First-principles data

reaction Ni(CH2CHCH2)(Cp)* → Ni(CH2CCH2)(Cp)* + H* on Ni-terminated δ-Ni2Si(100) (axes b < a < c) precovered with 4.8 I per nm², supercell area of 1.05 nm² by r2SCAN+rVV10//rev-vdW-DF2 (remark: the same calculation in rev-vdW-DF2 missed its lab check on clean surfaces' barriers; the barrier may be too high, as the path starts above the reactants' lowest state; the layer rearranges into a higher form than its reference, and a lower one may exist; a lower path may have been missed; any barrier to entering the layer is left out) => energy of the transition state relative to the gas-phase reactant 0.19 eV
solid C18H45B3N6 (SMILES CC(C)N(B1NB(N(C(C)C)C(C)C)NB(N(C(C)C)C(C)C)N1)C(C)C), molecular crystal, space group Cc, 2 formula units per primitive cell by r2SCAN+rVV10//rev-vdW-DF2 (remark: the same calculation in rev-vdW-DF2 missed its lab check on differences between like compounds; melting and decomposition are ignored) => log10 of the vapor pressure in Pa (25 °C) -6.1, log10 of the vapor pressure in Pa (125 °C) 0.0, log10 of the vapor pressure in Pa (175 °C) 2.0, log10 of the vapor pressure in Pa (225 °C) 3.6, sublimation temperature at a vapor pressure of 1 Torr 452 K